Computed values

[rev-vdW-DF2//r2SCAN+rVV10] acetic acid adsorbed on Ge(100)-(2×1), with one SH and one H on each dimer, and every SH on the same side of the row, coverage 0.78 per nm², intact (remark: not checked against measurements): E_ads (negative for stable adsorption) = -0.56 eV
[DD-PBE0 on HSE06 geometries] c-boron nitride, C_N-H_i associate, charge -1, spin 1/2, about Cs symmetry, nucleus: N with 4 B at 1.55 to 1.56 Å, 3.61 Å from the atom with the most spin, mean of 2 alike (remark: this charge is never the stable one): ¹⁴N isotropic hyperfine coupling constant = 16.0 MHz, ¹⁴N dipolar HFCC A_dip (A∥ = A_iso + 2A_dip) = 0.47 MHz, e²Qq/h (¹⁴N) = -0.28 MHz, integrated spin magnetization in the atom's Voronoi volume = 0.012 electrons
[PW6B95-D3(BJ)//ωB97X-D3(BJ)] Mo(OH)2F4 + H2O → Mo(OH)3F3 + HF (gas-phase protonolysis) (remark: the same calculation in ωB97M-V missed its lab check on transition metals' reaction enthalpies): heat of reaction ΔH at 298 K = 16.9 kJ mol⁻¹
[RPBE//rev-vdW-DF2] surface step SiH3N(CH3)2* → N(CH3)2* + SiH3* on Si-terminated tetragonal MoSi2(112) with a preadsorbed Mo coverage of 19.4 nm⁻², in-plane cell area 1.24 nm² (remark: the surface itself rearranges; the layer rearranges into a lower form than its reference; an adsorbed state may be short-lived; it may split as it lands; the barrier may be too high, as the path starts above the reactants' lowest state; the layer rearranges into a higher form than its reference, and a lower one may exist): intrinsic activation energy of the surface step, from the adsorbed reactant = 1.58 eV
[PBE0-D4//rev-vdW-DF2] solid Cr(C9H10S)(CO)3 (C9H10S has SMILES CC1SCc2ccccc21), molecular crystal, space group P21, 2 formula units per primitive cell (remark: the same calculation in rev-vdW-DF2 missed its lab check on differences between like compounds; melting and decomposition are ignored; this method overstates metal-organics' vapor pressures, on average over tenfold): log10(p_vap/Pa) at 25 °C = -2.3, log10(p_vap/Pa) at 100 °C = 1.5, log10(p_vap/Pa) at 150 °C = 3.2, log10(p_vap/Pa) at 200 °C = 4.6, solid–vapour equilibrium temperature at 1 Torr = 390 K
[r2SCAN on HSE06 geometries] w-aluminium nitride, Y_Al-V_N associate, charge 0, spin 1/2, about Cs symmetry, nucleus: N with 4 Al at 1.87 to 1.90 Å, 3.68 Å from the atom with the most spin, mean of 2 alike (remark: in a test radical the isotropic part was over 25% off the all-electron value): ¹⁴N isotropic hyperfine coupling constant = 18.6 MHz, ¹⁴N dipolar HFCC A_dip (A∥ = A_iso + 2A_dip) = 2.01 MHz
[r2SCAN ΔSCF] m-hafnium(IV) oxide, Sc_Hf-W_Hf associate, charge +1, atom: Sc with 7 O at 2.04 to 2.30 Å, part of the defect (remark: such values missed their lab check, which had only other elements): Sc 2p core-level binding energy shift relative to substitutional Sc on the Hf site in charge state -1 = 0.58 eV, Sc 2p BE shift due to initial-state effects, relative to the Sc-on-Hf defect at q = -1 = 0.61 eV, final-state component of the Sc 2p CLS (vs. Sc_Hf with q = -1) = -0.03 eV
[PBEsol on HSE06 geometries] tetragonal rutile tin(IV) oxide, Ru_Sn defect, charge +1, spin 3/2, about D2h symmetry: sum of O atomic spin populations = 1.05 electrons, sum of Ru atomic spin populations = 1.89 electrons, sum of Sn atomic spin populations = 0.06 electrons
[HSE06 ΔSCF on r2SCAN geometries] amorphous mixed oxide of indium, gallium and zinc in the atomic proportions 3:2:1, In atom (with a share of the trapped electrons; neighbours O at 2.16, 2.16, 2.20 and 2.29 Å; nearest metal Ga at 2.91 Å; 1.46 Å from the defect) at an O vacancy (charge 0; the missing O was bonded to 2 In and 1 Ga; nearest metals In at 1.5 Å, In at 1.8 Å, Ga at 2.2 Å, In at 3.6 Å and Ga at 3.7 Å) (remark: not checked against measurements; a learned potential made the glass; the structure isn't a minimum in HSE06): ΔE_B(In 3d) with respect to the pristine-film In average = -0.31 eV
[binary-encounter-Bethe (BEB) theory on G0W0 levels//ωB97X-D3(BJ)] gaseous Ti(NH2)2, name: diamidotitanium (remark: not checked against measurements): maximum total electron ionization cross section σ_max = 10.9 Å², electron impact energy at maximum σ_ion = 72 eV
[r2SCAN] diffusion of the pair of substitutional Ru and a vacancy on Al sites along the Σ5 (310)[001] symmetric tilt grain boundary in CsCl-type RhAl (remark: not checked against measurements; a path might leave an antisite behind; not relaxed in its magnetic state; a lower path may exist): lowest-direction migration energy relative to bulk = -2.38 eV, migration barrier in the easiest direction minus the bulk's, plus the segregation energy = -3.75 eV
[r2SCAN with half a core hole] In-Zn-O in the amorphous phase (In:Zn at. ratio 2:1), O atom (neighbours Zn at 1.94 Å (which has 4 O), In at 2.17 Å (5 O), In at 2.28 Å (5 O), In at 2.33 Å (5 O)), undefected host, quenched structure no. 3, broadening width 1 eV, energies corrected to reproduce the experimental peak in ZnO (remark: such values missed their lab check; a learned potential made the glass): X-ray absorption onset E_onset at the O K edge (0.25 Mb criterion) = 531.16 eV, O K-edge absorption centroid position in the 528–548 eV window = 538.55 eV, energy position of peak 1 of 4 in the O K-edge X-ray absorption near-edge structure = 533.7 eV, absorption peak position E_peak at the O K edge (peak 2 of 4) = 537.1 eV, O K-edge absorption peak energy (3rd of 4 peaks) = 539.4 eV, O K-edge XAS peak position (4th of 4 peaks) = 542.4 eV
[PBEsol on HSE06 geometries] HfZrO4 [Pc], F on O's site next to La on Zr's site, polar orthorhombic phase, Hf and Zr in alternate (001) planes, charge -1, spin 1/2, on the O site with 1 Hf and 2 Zr at a mean 2.11 Å, about C1 symmetry, nucleus: La with 7 O at 2.21 to 2.91 Å and 1 F at 2.45 Å, part of the defect, 4.02 Å from the atom with the most spin (remark: hardly checked against measurements for such a metal; this charge is never the stable one; the isotropic part lacks core polarization): isotropic part of the ¹³⁹La hyperfine tensor = -0.32 MHz, anisotropic ¹³⁹La hyperfine coupling constant b (A∥ = a + 2b) = 0.16 MHz
[r2SCAN] ceria (ceric oxide) [Fm-3m], Pt_Ce defect (remark: the spin is unsure): number of unpaired spins in charge state +6 = 2, number of unpaired spins in charge state +3 = 1, number of unpaired spins in charge state +2 = 0.0, number of unpaired spins in charge state 0 = 0.0, number of unpaired spins in charge state -2 = 0.0, Pt site-projected magnetic moment inside the PAW augmentation sphere, defect charge +6 = 0.57 Bohr magnetons
[PBEsol on HSE06 geometries] diamond cubic elemental silicon, Se_Si-H_i associate, charge 0, spin 1/2, about C3v symmetry, nucleus: H with 1 Si at 1.53 Å, part of the defect, 5.96 Å from the atom with the most spin (remark: the cell is far too small for this state): isotropic component of the ¹H hyperfine tensor = 9.31 MHz, ¹H anisotropic hyperfine constant b (A∥ = a + 2b) = 0.09 MHz, integrated spin magnetization in the atom's Voronoi volume = 0.005 electrons
[RPBE at r2SCAN's lattice] bixbyite yttrium sesquioxide, Si_Y-Si_Y associate, charge +2, C1 symmetry, local vibrational mode: the 2nd highest of 8 (remark: its lab check passed, but had no case like this): harmonic wavenumber = 797 cm⁻¹
[RPBE on r2SCAN geometries] ditungsten nitride [I41/amd], Fe_i defect (remark: not checked against measurements; the host's order may not be its lowest; a lower, disordered structure isn't counted): solution energy of Fe relative to bulk Fe = 3.82 eV
[B3LYP-D4/C-PCM with no outer waters] [Mo(C3H2O4)(H2O)4]+ in water, octahedral, quartet, ligand bound by 2 carboxyl O; ligand, in any protonation state: malonate: r(Mo–O_carboxyl) = 2.046 Å, shortest Mo–OH2 bond length = 2.159 Å, largest Mo–O_w bond distance = 2.186 Å
[r2SCAN] oxygen vacancy with 2 incorporated hydrogen atoms near the interface of monoclinic HfO2(001) on amorphous SiO2, 5.9 Å from interface 1 in m-HfO2 (remark: one site in one model; its depth differs with its charge; not checked against measurements): binding energy (positive if bound) relative to 2 free H atoms (Fermi level at the CBM of monoclinic HfO2) = 5.87 eV
[r2SCAN] Ti replacing Si at the (101) twin boundary in NiSi with the MnP structure, on the most open Si site of the GB, 1 solute/1.01 nm² (remark: not checked against measurements): segregation energy from substitutional solution in the NiSi bulk (negative when the solute is bound) = -1.03 eV
[LAK on r2SCAN geometries] amorphous mixed oxide of indium, gallium and zinc in the atomic proportions 1:3:2, Ga atom (bonded to 4 O; 1.61 Å from the defect) at an O vacancy (charge 0; the missing O was bonded to 3 Ga; nearest metals Ga at 1.6 Å, Ga at 2.5 Å, Zn at 2.6 Å, Ga at 2.6 Å and Ga at 3.3 Å) (remark: such values missed their lab check; a learned potential made the glass): C_Q(⁷¹Ga) = 43.9 MHz
[rev-vdW-DF2] Al(N(CH3)2)3 adsorbed on Al-terminated D023-ZrAl3(110): shortest adsorbate-surface Al-Al bond length = 2.86 Å, shortest adsorbate-to-substrate Al–Zr bond distance = 3.03 Å, shortest adsorbate-to-substrate N–Al bond distance = 2.01 Å, maximum Al-N bond length within the adsorbate = 2.05 Å, maximum C-N bond length within the adsorbate = 1.49 Å
[HSE06] interstitial H near the interface of HfO2/SiO2 on Si(001), 1.3 Å into the amorphous SiO2 from interface 1, the upper (001) face of Si against SiO2, bonded to 1 Si at charge +1, bonded to 1 Si at charge -1 (remark: one site in one model; its rebonding leaves an atom further out short of a bond): total spin magnetic moment (q = +1) = 0.00 Bohr magnetons, nearest-neighbour distance of the H atom (H–Si), q = +1 = 1.474 Å, q_IAO(H), charge state +1 = -0.14 e
[r2SCAN+rVV10//rev-vdW-DF2] reaction Ni(CH2CHCH2)(Cp)* → Ni(CH2CHCH2)* + (Cp)* on Ni-terminated δ-Ni2Si(100) (axes b < a < c) precovered with 22.9 Ni per nm², in-plane cell area 1.05 nm² (remark: the same calculation in rev-vdW-DF2 missed its lab check on clean surfaces' barriers; may include the slab's own magnetism; the program warned about an electronic state; it binds differently on the clean surface): ΔE_TS relative to the clean surface (gas-phase reference for both) = -0.62 eV
[r2SCAN] W substituting for Co at the Σ11 (113)[1-10] symmetric tilt grain boundary in fluorite CoSi2, substituting on the most open Co site, one solute atom per 0.94 nm² (remark: not checked against measurements): segregation energy from its most stable form, off the lattice sites beside an empty Co site, in bulk CoSi2 (negative if bound) = -1.88 eV
[r2SCAN] TiSi [Pnma], V on Ti's site, rich limits set by the pure elements or spontaneous vacancies, ignoring other compounds (remark: not checked against measurements): defect formation energy of dissolved V, Ti-rich chemical potentials, bulk V reference = 0.86 eV, defect formation energy of dissolved V, Si-rich chemical potentials, bulk V reference = -0.75 eV
[B3LYP-D4/C-PCM] Si(OH)3-OSi(OH)2F cluster model of SiO2 at the second transition state of H3PO4-mediated Si–O bond hydrolysis in water, 3 further explicit waters, etchant at 1 mol/L, associative path; at this point: Si-O breaks and 2 H transfers: internuclear distance of the scissile Si–O bond to the leaving group = 1.927 Å, modulus of the imaginary frequency ω_i = 556 cm⁻¹
[HSE06-D3(BJ)//r2SCAN+rVV10 with a ωB97M-V cluster correction] H-terminated Ge(001)-(2×1) except at the reaction site, reaction H2O(g) → OH* + H* (dissociative adsorption; OH goes to the Sn atom and H to the Ge atom) at the two atoms of one dimer (bare Ge and bare Sn), A = 2.56 nm² per surface cell (remark: r2SCAN+rVV10 missed its lab check on barriers): energy barrier measured from the adsorbed state = 1.21 eV, relative energy of the transition state (zero = separated reactants) = 0.57 eV, barrier for the reverse reaction = 1.64 eV
[r2SCAN+rVV10] bare hexagonal La2O3(0001) surface, surface O atom (bonded to 3 La, and to Hf of the adsorbate; 0.5 Å above the adsorbate-free surface's top heavy atom) beside intact adsorbed HfCp(NMe2)3, adsorbed at an areal density of 0.83/nm²: d_min(O–La) = 2.47 Å, largest bond length d(O–La) = 2.48 Å, d(O–Hf_ads) = 2.06 Å
[r2SCAN+rVV10] otherwise adsorbate-free InAs(110) surface, reaction H* + H* → H2(g) (recombinative desorption) at two top atoms that face each other across a trough (In-H and As-H), A = 1.57 nm² per surface cell (remark: not checked against measurements): reaction energy to the separated products = -0.40 eV, ΔE_rxn (adsorbed products, before desorption) = -0.48 eV, energy needed to release the adsorbed product into the gas phase = 0.08 eV
[HSE06] S-site Si in free-standing GaS single layer (remark: such sites, shapes and spins missed their lab check): μ_spin, net, at charge -2 = 0.0 Bohr magnetons, d_min(Si–Ga) in charge state -2 = 2.38 Å, q_Bader(Si), charge state -2 = -0.11 e
[HSE06] near-interface Si vacancy in SiO2/Si0.75Ge0.25(110) with the Si0.75Ge0.25 strained to match Si, depth 4.7 Å in Si0.75Ge0.25 from interface 1, site bonded to 1 Ge and 3 Si, E_F at VBM of Si0.75Ge0.25, relative to Si (remark: one site in one model; not checked against measurements): defect formation energy in charge state 0 = 3.45 eV, defect formation energy in charge state -1 = 4.09 eV, defect formation energy in charge state -2 = 4.94 eV